bare WC(0001) with W termination, reaction RuCp2 → C10H9Ru* + H* (by C-H scission; RuCp2 = bis(cyclopentadienyl)ruthenium), simulation cell cross-section 0.88 nm² by RPBE//r2SCAN+rVV10 (remark: not checked against measurements) => ΔE_rxn (separated reactants → adsorbed products, surface annealed) -0.46 eV
clean Ru(0001), reaction Hf(NMe2)4 → Hf(NMe2)3* + NMe2* (Hf(NMe2)4 = tetrakis(dimethylamido)hafnium) at a full inhibitor layer of (dimethylamino)dimethyl(octyl)silane (bound by SiMe2(nOct)(NMe2) → SiC12H28N* + ½ H2; 1.9 per nm²), less one molecule per cell,, 1.57 nm² supercell, gas pressure 10 Pa by transition-state theory on optB88-vdW//r2SCAN+rVV10 (remark: not checked against measurements; the reference layer relaxed to a lower form; with estimated vibrations) => base-10 logarithm of the unimolecular rate constant from the adsorbed state in s⁻¹ at 250 °C -8.1
amorphous MoO3 with 4.1 OH per nm² (a model of molybdenum's native oxide), carrying the product of Mo(MeCp)(CO)2(NO) → Mo(MeCp)(CO)(NO)* + CO, reaction Mo(MeCp)(CO)(NO)* + H2 → MoH(CO)(NO)* + MeCpH, 1.46 nm² supercell, gas pressure 10 Pa by transition-state theory on optB88-vdW//r2SCAN+rVV10 (remark: not checked against measurements; a higher saddle may lie on the way; a lower path may exist; a spin crossing wasn't calculated; its electronic state is in doubt; one patch of a glass that a learned potential made; the precursor's own reaction is doubtful) => log10 of the net turnover frequency in s⁻¹ at 150 °C, neglecting competing reactions -15.7, log10 of the net turnover frequency in s⁻¹ at 250 °C, neglecting competing reactions -12.0, log10 of the net turnover frequency in s⁻¹ at 350 °C, neglecting competing reactions -9.6, log10 of the net turnover frequency in s⁻¹ at 450 °C, neglecting competing reactions -7.8
bare Mo(110), reaction MoO2Cl2 → MoOCl2* + O* at a full inhibitor layer of hexanethiol (bound by HexSH → C6H13S* + ½ H2; 5.9 per nm²), less one molecule per cell,, 1.54 nm² cell by r2SCAN+rVV10 (remark: not checked against measurements; the inhibitors move aside, over an unknown barrier; the reference layer relaxed to a lower form; the top may be a constrained point on the way into the layer) => transition-state level, with the zero of energy at the separated reactants -0.40 eV, E_TS(inhibited) − E_TS(uninhibited), each at its best site 4.76 eV